Computed values

Formula, Case, Functional, Remark, Result
"hydroxylated anatase TiO2(001), with 4.7 terminal OH per nm²", "C atom (in CH3O; bonded to 3 H and O) of the adsorbed product of the step OH* + MeOH → OMe* + H2O, coverage 0.78 per nm²", HSE06 ΔSCF on r²SCAN+rVV10 geometries, not checked against measurements; the real surface's full reconstruction is left out; the product may have lower forms, C 1s binding energy shift relative to C bonded to 3 H and O in gas-phase methanol -0.82 eV
decomposition of surface-bound SiCl3F to surface-bound SiCl3 and F on Si-terminated ZrSi2(021) (c < a < b), -, r²SCAN+rVV10//rev-vdW-DF2, not checked against measurements, ΔE_rxn (species adsorbed separately) -1.09 eV
zinc-blende Si0.5Ge0.5, "Ni on the Si site, chemically ordered alloy, most stable configuration at every charge state", hybrid DFT (HSE06), not checked against measurements, "hydrostatic strain-induced shift in formation energy for charge state q = +1 at ΔV/V = -1.5%, with E_F at the valence band maximum -36 meV; hydrostatic strain-induced shift in formation energy for charge state q = +1 at ΔV/V = +1.5%, with E_F at the valence band maximum 32 meV; change in defect formation energy at -2% biaxial strain in the (001) plane, most favorable orientation, charge state +1, Fermi level at the VBM -172 meV; strain-induced shift in formation energy for the lowest-energy defect orientation, uniaxial stress along [110], +1% strain, q = +1, E_F = E_VBM 0 meV"
gas-phase protolysis Ru(acac)2(CO)2 + HCOOH → Ru(HCOO)(acac)(CO)2 + Hacac, "Hacac: acetylacetone (enol), acac: acetylacetonate", PBE0-D3(BJ)//ωB97X-D3(BJ), the same calculation in ωB97M-V missed its lab check on transition metals' reaction enthalpies, reaction enthalpy ΔH_r (298 K) 33.7 kJ/mol
bare α-Al2O3(0001), "C atom (bonded to O and Co; C-O 1.17 Å, C-Co 1.74 Å; one of 2 alike) of intact adsorbed dicobalt hexacarbonyl tert-butylacetylene, coverage 0.73 per nm²", PBEsol ΔSCF on r²SCAN+rVV10 geometries, "its lab check passed, but had no case like this; a bond of the surface opens; less sure, as electrons probably drifted into a level that the hole pulls down", "E_B(C 1s) (adsorbate-free surface E_vac = 0, calibrated to one experimental line) 293.19 eV"
bond scission in CCO* to give CO* and a carbon adatom on Mo(321) with a pre-existing oxygen adlayer of 18.9 atoms per nm², simulation cell of 1.11 nm² in the surface plane, rev-vdW-DF2, "this method missed its lab check on clean surfaces' barriers; the surface itself rearranges; the layer rearranges into a higher form than its reference, and a lower one may exist; an adsorbed state may be short-lived; the layer has a lower arrangement that the search missed; counts from the reactant's rearranged layer; may include a further rebuilding of the surface", "E_a,rev (from separately adsorbed products) 3.87 eV"
"MgZnO2:Ce (Pmc2₁, No. 26) with Ce substituting for 3.12% of the Zn (6.6×10²⁰ cm⁻³)", "neutral dopants arranged periodically in an ordered alloy, fixed undoped r2SCAN cell, without spin-orbit interaction", TASK on r²SCAN geometries, not checked against measurements, mean energy of the second-lowest majority-spin Ce f level in the conduction band (above the valence band edge) 4.55 eV; bottom of the second-lowest majority-spin Ce f level in the conduction band (above the valence band edge) 4.41 eV; top of the second-lowest majority-spin Ce f level in the conduction band (above the valence band edge) 4.59 eV; filling of the second-lowest majority-spin Ce f level in the conduction band 3.0 %; share on Ce of the second-lowest majority-spin Ce f level in the conduction band 60 %
gas-phase dissociative ionization e⁻ + Fe(CO)3(thf) → Fe(CO)2(thf) + CO⁺ + 2 e⁻, thf: tetrahydrofuran, B2GP-PLYP-D3(BJ)//ωB97X-D3(BJ), not checked against measurements; spin-contaminated, minimum energy thermochemically required for the reaction at 0 K 15.86 eV